Computed values

1. trigonal ZrTaSTe3 (space group P3m1), (0001) in-plane biaxial strain of -3%: optB88-vdW computed band gap 0.00 eV
2. hexachlorobenzene (C6Cl6): HSE06+D3 calculated density 1.961 g/cc, avg. NN distance r_NN 1.547 Å, a-axis lattice constant 8.199 Å, b-axis lattice constant 3.933 Å, length of lattice vector c 16.80 Å, cell angle beta (conventional cell) 117.1 °